formula	symmetry	functional	remark	effective mass of electrons [m₀]
monoclinic Al$_{2}$Ga$_{3}$InP$_{6}$	#8	DFT-r2SCAN	doubtful	0.26